PBE+D3(BJ) gives a two-dimensional (2D) nanosheet of NiClI [R3m] (3-layer stack) (remark: doubtful) a workfunction of 4.66 eV.
LDA predicts that Zn2AsBr [P2] (remark: doubtful: it includes the strain energy of another functional's geometry) has a formation energy per atom of -0.38 eV atom⁻¹.
r2SCAN+rVV10 predicts that a two-dimensional (2D) nanosheet of CrOCl [Pmmn] (layer count 1) has a valence band maximum below the vacuum level of 6.44 eV.
r2SCAN+SOC predicts that MgZnHf4N6I2 [I4/mmm] has a theoretical Eg of 0.00 eV.
r2SCAN predicts that SiAs2O7 [P63/m] has a theoretical Eg of 4.06 eV.
PBEsol gives a neutral cadmium interstitial (Cd_{i}) in BiCdO2Br [P21/m] (30-atom cell, μi = μi(pure element)) a defect formation enthalpy ΔHf of 1.92 eV.
PBE predicts that the (100) surface of Ca4AsSbO [I4mm] (9.1 Å film) has a theoretical minimum direct band gap of 0.377 eV.
PBEsol predicts that Pt6Si2Ge [P-6] has a mean atomic volume of 14.6 Å^3/atom.
PBEsol predicts that a slab cut parallel to the (001) plane of ZnTi2 (approximately 11 Å thick) has a unit-cell edge length a of 2.964 Å, a mean nearest-neighbor separation of 2.702 Å and a vertical distance between the top and bottom atoms of 8.705 Å.
PBE predicts that the (100) surface of Ni3Sb [Pmmn] (8.6 Å film) has an electronic DOS in a window of about ±0.2 eV centered on the Fermi energy of 0.993 states/eV per atom.
LDA predicts that AlZnScO4 [Imma] has a formation energy per atom of -3.12 eV atom⁻¹.
PBE predicts that a (001) slab of Cr2MoGe6 [C222] (slab thickness = 13.4 Å) (remark: doubtful) has a surface energy σ of 1.15 J m-2.
MACE-MPA-0 (machine-learned potential) gives ordered ZnSe0.5Te0.5 [P3m1] a lowest optical phonon frequency at Γ (imaginary shown as negative) of 45.88 cm⁻¹.
PBE+U gives a substitutional cadmium impurity at the copper site (Cd_{Cu}) in AlInCu2O4 [P-3m1] (on 1 of 8 sublattice sites) (remark: doubtful) a theoretical largest gap near EF of 0.498 eV.
SevenNet-l3i5+D3(BJ) (machine-learned potential) gives a (11-20) slab of ordered Ga0.8Al0.2Sb [R3m] (slab thickness = 6.6 Å) a surface energy σ of 0.63 J m-2.
r2SCAN predicts that a substitutional germanium impurity at the phosphorus site (Ge_{P}) in In3PAs2 [Pmm2] (on 1 of 4 sublattice sites) has a ΔE_sub of 1.46 eV.